At the B2GP-PLYP-D3(BJ)//ωB97X-D3(BJ) level, the gas-phase dissociative electron attachment e⁻ + GeMeCl → GeCl + CH3⁻ (remark: not checked against measurements) shows a thermodynamic energy threshold E_thr at 0 K of 2.72 eV.
At the B2GP-PLYP-D3(BJ)//ωB97X-D3(BJ) level, the gas-phase dissociative ionization e⁻ + SiCl(OMe)2 → SiCl(OMe)⁺ + OCH3 + 2 e⁻ (remark: not checked against measurements) shows a thermodynamic energy threshold E_thr at 0 K of 11.92 eV.